DFT results

When the etch step (*O)SiF3 + CF4(g) → *OCF3 + SiF4(g) (CF4 breaking the last Si-O back bond; once the site has reacted with 2 HF) on amorphous SiO₂ surface bearing 4.1 OH per square nanometer (Si site with initial Si-F bond lengths of 1.56, 1.57 and 1.57 Å and Si-O of 1.60 Å, cleavage of the 1.60 Å bond, 1.45 nm² surface cell) is calculated with r²SCAN+rVV10 (remark: one patch of a glass that a learned potential made; one site of one small amorphous model; the surface is metastable, as it has a lower form), the equilibrium length of the product's new O-C bond is 1.34 Å.